DFT results

SiO2/GaN structure with polar interfaces, O vacancy with added H (charge +1; 0.9 Å into the amorphous SiO2 from the interface at the Ga face (0001) of GaN; nearest its centre are H at 0.0 Å, Si at 1.6 Å and Ga at 1.9 Å) in a stack by PBEsol on HSE06 geometries (remark: atoms' shifts narrowly missed their lab check; one small model of the interface) → initial-state Si 2p binding energy shift due to the defect, for a single atom 3.4 Å from the defect centre 0.47 eV, initial-state O 1s binding energy shift due to the defect, for a single atom 3.5 Å from the defect centre 0.49 eV, initial-state N 1s binding energy shift due to the defect, for a single atom 3.7 Å from the defect centre 0.60 eV, initial-state O 1s binding energy shift due to the defect, for a single atom 3.8 Å from the defect centre 0.31 eV
heterostructure of SiO2 on 4H-SiC with (11-20) substrate orientation, C vacancy (charge -2; 6.9 Å into the 4H-SiC from the interface; nearest its centre are Si at 1.2 Å, Si at 1.8 Å and Si at 1.9 Å) in a stack by PBEsol on HSE06 geometries (remark: atoms' shifts narrowly missed their lab check; one small model of the interface) → initial-state Si 2p binding energy shift due to the defect, for a single atom 1.2 Å from the defect centre -0.89 eV, initial-state Si 2p binding energy shift due to the defect, for a single atom 1.8 Å from the defect centre -1.18 eV, defect-induced initial-state Si 2p binding-energy shift averaged over 2 atoms 1.9 Å from the defect center -1.28 eV, initial-state contribution to the defect-induced C 1s binding-energy shift ΔEB of an individual atom 3.0 Å from the defect center (algebraically 3rd highest of 3 distinct shifts at that distance) -1.14 eV, defect-induced initial-state C 1s core-level shift averaged over 2 atoms at 3.0 Å from the defect centre, 2nd highest of the 3 groups at that distance -0.99 eV, initial-state C 1s binding-energy shift caused by the defect (mean over 3 atoms 3.0 Å from the defect's centre, the highest in value of 3 sorts there) -0.50 eV
m-HfO2(001) on a-SiO2, O vacancy (charge 0; 2.0 Å into the amorphous SiO2 from the interface; nearest its centre are Si at 1.4 Å, Si at 1.6 Å and O at 2.3 Å) in a stack by PBEsol on HSE06 geometries (remark: atoms' shifts narrowly missed their lab check; one small model of the interface) → initial-state Si 2p binding energy shift due to the defect, for a single atom 1.4 Å from the defect centre -0.49 eV, initial-state Si 2p binding energy shift due to the defect, for a single atom 1.6 Å from the defect centre -0.49 eV, defect-induced initial-state O 1s binding-energy shift for one atom 2.3 Å from the defect center (lower-valued of 2 site types at that distance) -0.49 eV, initial-state O 1s BE shift due to the defect for the atom with the higher of 2 distinct values 2.3 Å from its center -0.37 eV, initial-state O 1s binding energy shift due to the defect, for a single atom 2.4 Å from the defect centre -0.14 eV, defect-induced initial-state O 1s binding-energy shift for one atom 2.6 Å from the defect center (lower-valued of 2 site types at that distance) -0.15 eV
1.5% biaxially compressed SiO2/Si(001), Si vacancy (charge -1; spin moment 1 μB; 7.7 Å into the Si from the interface; nearest its centre are Si at 1.2 Å, Si at 2.1 Å and Si at 2.1 Å) in a stack by PBEsol on HSE06 geometries (remark: atoms' shifts narrowly missed their lab check; one small model of the interface) → initial-state Si 2p binding energy shift due to the defect, for a single atom 1.2 Å from the defect centre 0.73 eV, initial-state contribution to the defect-induced Si 2p binding-energy shift ΔEB of an individual atom 2.1 Å from the defect center (algebraically 3rd highest of 3 distinct shifts at that distance) -0.45 eV, defect-induced Si 2p BE shift without final-state effects (one atom 2.1 Å from the defect center, 2nd highest signed value of the 3 site types there) -0.13 eV, defect-induced initial-state Si 2p binding-energy shift for one atom 2.1 Å from the defect center (highest value among 3 site types at that distance) -0.06 eV, defect-induced initial-state Si 2p binding-energy shift for one atom 3.5 Å from the defect center (lower-valued of 2 site types at that distance) -0.45 eV, initial-state ΔBE(Si 2p) due to the defect (avg. of 2 atoms, higher ΔBE of 2 site types 3.5 Å from defect center) -0.10 eV
SiO2 on Si0.75Ge0.25(110) strained to Si, O vacancy (charge 0; 0.6 Å into the amorphous SiO2 from the interface; nearest its centre are Si at 1.2 Å, Si at 1.3 Å and O at 2.3 Å) in a stack by PBEsol on HSE06 geometries (remark: atoms' shifts narrowly missed their lab check; one small model of the interface) → initial-state Si 2p BE shift due to the defect for the atom with the higher of 2 distinct values 3.1 Å from its center 0.27 eV, initial-state Si 2p binding energy shift due to the defect, for a single atom 3.2 Å from the defect centre 0.11 eV, defect-induced initial-state Si 2p binding-energy shift for one atom 3.3 Å from the defect center (lower-valued of 2 site types at that distance) 0.02 eV, initial-state Si 2p BE shift due to the defect for the atom with the higher of 2 distinct values 3.3 Å from its center 0.16 eV, defect-induced initial-state O 1s binding-energy shift for one atom 3.4 Å from the defect center (lower-valued of 2 site types at that distance) -0.04 eV, initial-state O 1s BE shift due to the defect for the atom with the higher of 2 distinct values 3.4 Å from its center 0.05 eV